Simulation summary

PET-OMat-S (machine-learned potential) gives NiAu6Cu5 (Immm, No. 71) (remark: without LO-TO splitting) a highest zone-center phonon of 196 cm-1.
hybrid DFT (HSE06) gives a neutral Br vacancy (4-fold site) in CsSn2Br5 (Fmmm) (32-atom cell) a calculated gap between filled and empty levels of 0.000 eV and a largest spin moment on one atom of 0.165 μB.
DFT (r2SCAN) gives PdNiSb (110) (F-43m, No. 216) (6.2 Å thick film) a work function of 4.72 eV.
DFT-PBEsol predicts that As substituting for O (As_O) (4-fold site) in MgCu2O3 (Pmmn, No. 59) (1 out of 24) has a density of states within about 0.4 eV of the Fermi level of 0.365 states/eV per atom.
MS-B86bl gives Sr substituting for Pb (Sr_Pb) in Rb2ThPbS4 (P2/m, No. 10) (1 out of 4) (remark: doubtful: it includes the strain energy of another functional's geometry) a substitution energy of -3.45 eV.
DFT-PBEsol gives WMo2CrN4 (P3m1, No. 156) a density of states within about 0.4 eV of the Fermi level of 0.491 states/eV per atom, a shear modulus (Hill average) of 235.1 GPa, a Young's modulus (Hill average) of 585.2 GPa, an elastic constant C11 of 665.5 GPa, an elastic constant C12 of 214.3 GPa and an elastic constant C13 of 218.6 GPa.
hybrid DFT (HSE06) predicts that Zn substituting for Al (Zn_Al) (next to 4 P) in InAl3P3Sb (R3m, No. 160) (1 out of 12) has a calculated gap between filled and empty levels of 0.000 eV.
DFT (r2SCAN) gives Te substituting for At (site 2 of 3) in K4NaAt5 (R-3m) (1 in 15) a net spin moment of the cell of 1 μB and a largest spin moment on one atom of 0.745 μB.